{"compound": "manganese chloride (MnCl2)", "space_group": "Ccce, #68", "system": "substitutional In impurity at the Mn site, 1-in-8 replacement", "method": "PBE+D3(BJ)", "total spin moment ms of the cell [μ_B]": 4.001, "maximum spin magnetic moment on a single atom [μ_B]": 4.283}
{"compound": "GaAs", "system": "(110) film, about 10 Å thick, with Sb for the outermost As", "method": "rev-vdW-DF2", "computed energy gap [eV]": 0.31}
{"compound": "In2GaAl2P5", "space_group": "R3m", "system": "(11-20) surface, 4.0 Å film", "method": "DFT-PBEsol", "surface energy γ [J m⁻²]": 0.65}
{"compound": "3R-tungsten disulfide", "method": "PBE+D3(BJ)", "lattice parameter a [Å]": 3.157, "unit-cell parameter c [Å]": 18.13, "expt.": "a = 3.149, c = 18.434 Å (3R)"}
{"compound": "B2 CoTi", "space_group": "Pm-3m", "system": "(110) surface, 12.7 Å film", "method": "DFT-PBEsol", "average DOS within approximately ±0.2 eV of the Fermi level [states/eV per atom]": 0.895, "DOS spin polarization near EF [%]": 23.28, "maximum spin magnetic moment on a single atom [μ_B]": 0.805}
{"compound": "CoNiGeSi", "space_group": "Pmn21, #31", "method": "DFT-PBEsol", "average DOS within approximately ±0.4 eV of the Fermi level [states/eV per atom]": 0.380}
{"compound": "MgZnO2", "space_group": "R-3m, #166", "system": "neutral missing Zn atom, pure-element reservoirs, 28-atom supercell", "method": "MACE-MPA-0 (machine-learned potential)", "ΔEf [eV]": 3.60}
{"compound": "manganese disulfide (MnS2)", "space_group": "Pa-3, #205", "system": "(001)-oriented surface, 10.9 Å thick film", "method": "DFT-PBE", "electron work function [eV]": 4.88}
{"compound": "C49 hafnium disilicide(110) slab", "space_group": "Cmcm, #63", "system": "14.3 Å thick film", "method": "DFT-r2SCAN", "average DOS within approximately ±0.2 eV of the Fermi level [states/eV per atom]": 0.299}
{"compound": "MnCoBi4", "space_group": "P2/m, #10", "method": "SevenNet-l3i5 (machine-learned potential)", "remark": "doubtful: it relaxed to a cell whose proportions differ from the given one's by over 8%", "B0 [GPa]": 67}
{"compound": "InAlO3", "space_group": "R3c, #161", "method": "LAK", "computed energy gap [eV]": 3.38}
{"compound": "2H-TaS2", "space_group": "P63/mmc", "system": "sheet, 4 layers", "method": "PBE+D3(BJ)", "mean nearest-neighbor separation [Å]": 2.468, "out-of-plane distance between the outermost atoms [Å]": 21.19, "mean layer spacing [Å]": 6.016}
{"compound": "TaNbAl6", "space_group": "C2/m, #12", "system": "substitutional Ga impurity at the Al site (next to 8 Al, 2 Nb and 2 Ta), 1-in-18 replacement", "method": "DFT-PBEsol", "lattice parameter a [Å]": 9.372, "b [Å]": 3.827, "unit-cell parameter c [Å]": 7.656, "mean dopant-site bond length (CN = 12) [Å]": 2.818, "relative change in volume per atom [%]": 0.010}
{"compound": "PtS2", "space_group": "P-3m1", "system": "sheet, 1 layer", "method": "DFT (LDA)", "EA [eV]": 4.84}
{"compound": "W2HfTiO8", "space_group": "Cmm2, #35", "method": "DFT (LDA)", "average DOS within approximately ±0.4 eV of the Fermi level [states/eV per atom]": 0.432}
{"compound": "Ga2AlP2Sb", "system": "(11-20) film, about 8 Å thick (on the ordered crystal's own axes), with Bi for the outermost Sb", "method": "TPSS", "IP [eV]": 4.79}
{"compound": "Mn3S2Se(010) slab", "space_group": "Immm, #71", "system": "7.3 Å thick film", "method": "revPBE", "average DOS within approximately ±0.2 eV of the Fermi level [states/eV per atom]": 0.729, "DOS spin polarization near EF [%]": -14.57, "maximum spin magnetic moment on a single atom [μ_B]": 3.925}
{"compound": "MoCuAl4", "space_group": "I4/mmm, #139", "method": "EAM (force field)", "cell volume per atom [Å^3/atom]": 20.0}
{"compound": "rock-salt yttrium nitride(110) slab", "system": "3.5 Å thick film", "method": "DFT-PBE", "EA [eV]": 1.89}
{"compound": "Li3Cd", "space_group": "Fm-3m, #225", "system": "neutral Cd antisite on the Li site (next to 8 Li), cell size N_atoms = 32", "method": "DFT-PBEsol", "average DOS within approximately ±0.4 eV of the Fermi level [states/eV per atom]": 0.405}
{"compound": "Si3Ge2Sn", "space_group": "Imm2", "system": "(100) surface, 6.1 Å film, hydrogen-capped", "method": "DFT-PBEsol", "EA [eV]": 3.58}
{"compound": "Sb4Se3Te3(010) slab", "space_group": "C2/m, #12", "system": "6.2 Å thick film", "method": "DFT-PBEsol", "mean nearest-neighbor separation [Å]": 2.748, "slab thickness d between the centres of the outermost atoms [Å]": 4.443, "minimum distance between any two atoms [Å]": 2.587}
{"compound": "alpha-lanthanum dicarbide(001) slab", "system": "6.6 Å thick film", "method": "DFT-PBE", "mean nearest-neighbor separation [Å]": 1.698, "slab thickness d between the centres of the outermost atoms [Å]": 4.474, "minimum distance between any two atoms [Å]": 1.296}
{"compound": "GaAlB2N4", "space_group": "Amm2, #38", "system": "neutral missing N atom (next to 2 B), cell size N_atoms = 32", "method": "DFT-PBEsol", "computed largest Eg near the Fermi energy [eV]": 1.948, "computed E_LUMO − E_HOMO [eV]": 0.124}
{"compound": "α-quartz silica", "system": "neutral O self-interstitial, oxygen-rich, 27 atoms/cell", "method": "PBE+D3", "remark": "doubtful: it includes the strain energy of another functional's geometry", "ΔEf [eV]": 2.34}
{"compound": "Th5Bi3", "space_group": "P63/mcm, #193", "system": "substitutional Sr impurity at the Th site (8-fold site), 1-in-20 replacement", "method": "DFT-PBEsol", "substitution energy [eV]": 0.15}
{"compound": "HfTaC2", "space_group": "P4/mmm", "method": "r²SCAN+rVV10", "average DOS within approximately ±0.4 eV of the Fermi level [states/eV per atom]": 0.246}
{"compound": "aluminum monoxycarbide (Al2CO)", "space_group": "Ima2, #46", "system": "(010)-oriented surface, 7.8 Å thick film", "method": "PET-OMat-S (machine-learned potential)", "surface energy γ [J m⁻²]": 1.32}
{"compound": "Zn", "system": "(0001) film, about 7 Å thick", "method": "PBEsol+SOC", "average DOS within approximately ±0.2 eV of the Fermi level [states/eV per atom]": 0.219}
{"compound": "SnGe3Si2N8", "space_group": "Pm", "system": "Al substituting for Ge (site 3 of 3), 1 in 6", "method": "DFT-PBEsol", "lattice parameter a [Å]": 7.925, "b [Å]": 3.072, "unit-cell parameter c [Å]": 8.058, "mean dopant-site bond length (CN = 4) [Å]": 1.859, "relative change in volume per atom [%]": 0.471}
{"compound": "Hf2Al", "space_group": "I4/mcm, #140", "method": "DFT (LDA)", "average DOS within approximately ±0.4 eV of the Fermi level [states/eV per atom]": 0.993}
{"compound": "Ba2HfSi2O8", "space_group": "P4bm", "method": "DFT (LDA)", "ΔEf [eV per atom]": -3.36}